| formula | symmetry | system | theory | mean atomic volume [Å³ per atom] |
|---|---|---|---|---|
| Cu2MoTe4 | I-42m | - | r2SCAN+rVV10 | 27.7 |
| WNi8 | I4/mmm | +2.4% uniaxial strain along [100] | N12 | 11.0 |
| Bi8Te3 | R-3m | - | BEEF-vdW | 37.9 |
| COSe | R3m | at 4 GPa | PET-OMAD-S+D3(BJ) (machine-learned potential) | 16.5 |
| PbGe3 | P-4m2 | -1% biaxial strain in the (110) plane | GGA-PBEsol | 26.7 |
| Mg2Pb5S5Se2 | Cm | - | SevenNet-l3i5 (machine-learned potential) | 25.4 |
| AuNi2InSb | P3m1 | - | mBEEF | 16.7 |
| Pb4SnS4Te | I4mm | -0.5% uniaxial strain along [100] | GGA-PBEsol | 27.6 |
| BaCaSn2O6 | P4/mmm | - | MACE-MPA-0 (machine-learned potential) | 14.0 |
| Sc4H11F | Cm | - | r2SCAN+D3(BJ) | 7.6 |
| WMn4Al | F-43m | - | vdW-DF-cx | 11.9 |
| MgSbF5 | Immm | - | r2SCAN meta-GGA | 14.6 |
| URhGa5 | P4/mmm | +2.4% uniaxial strain along [100] | r2SCAN meta-GGA | 17.9 |
| AuAg3 | Pmm2 | - | r2SCAN meta-GGA | 17.4 |
| YNiCu | Pmma | +1% biaxial strain in the (100) plane | HSE06 hybrid DFT | 18.1 |
| Pb4SnS2Se3 | R-3m | - | GGA-PBEsol | 26.9 |
| LaGe2BiO6 | R-3m | - | GGA-PBEsol | 18.7 |
| MnN (manganese mononitride) | I4/mmm | - | GGA-PBEsol | 8.5 |
| MgTiBr6 | R-3 | - | GGA-PBEsol | 26.3 |
| MgCo6GaC2 | Fm-3m | -1.5% uniaxial strain along [111] | PET-OMat-S (machine-learned potential) | 10.5 |
| Cu6AgAuZn4 | I4/mmm | - | PET-OMat-S (machine-learned potential) | 13.6 |
| Cs4SrCaMg2Bi4 | Ama2 | - | GGA-PBEsol | 41.7 |
| Mg2RuH6 | Fm-3m | at 12 GPa | HSE06 hybrid DFT | 7.0 |
| Ag2SnTe3 | Cmc2_1 | - | r2SCAN meta-GGA | 33.6 |
| CaSbNO2 | I4/mcm | - | r2SCAN meta-GGA | 12.1 |
| Hf2VSe4Te2 | C2/m | - | r2SCAN+D3(BJ) | 25.5 |
| Au7Ag2In2 | Immm | - | MACE-MPA-0 (machine-learned potential) | 19.7 |
| ordered Zn0.75Hg0.25Se | Pmm2 | Pm order | Stillinger-Weber (force field) | 24.0 |
| ordered Sn0.5Ge0.5 | Amm2 | -1% uniaxial strain along [100] | PET-OMAD-S (machine-learned potential) | 22.7 |
| PtPd3Ge4 | Pm | - | GGA-PBEsol | 15.9 |
| Ti4Rh4As3P | Pm | - | HSE06 hybrid DFT | 14.4 |
| Sn5SiGe6 | P3m1 | -1% biaxial strain in the (0001) plane | GFN1-xTB (tight binding) | 27.1 |